Calculated properties

- GaInSeTe, freestanding sheet, ε_biax = +1.2% in plane: AM05 (remark: doubtful) ionization potential (IP) 5.08 eV
- Ge5Si [P3m1], -1% biaxial strain in the (0001) plane: DFT-PBEsol wavenumber of the lowest-lying optical phonon at the Brillouin zone centre (negative if imaginary) 54.66 1/cm
- MoW3SSe7 [No. 156]: rev-vdW-DF2 volume per atom 20.2 Å³/atom
- In3AlSc2Y2N8 [No. 3]: CHGNet 0.3.0 (machine-learned potential) volume per atom 12.8 Å³/atom
- SnHfPb2O6 [No. 123]: DFT (LDA) (remark: doubtful: it includes the strain energy of another functional's geometry) formation energy per atom -2.34 eV per atom
- Si4GeSn3 [No. 160]: DFT-PBE density of states within about 0.2 eV of the Fermi energy 0.176 states/eV per atom
- Ga5P2As2Sb [No. 44]: DFT (r2SCAN) orientationally averaged effective hole mass (harmonic average) 0.150 m_e
- V3ZrO8 [No. 12], [010] axis strained by -3%, remaining dimensions unchanged: DFT-PBE net magnetization 0.25 Bohr magnetons per atom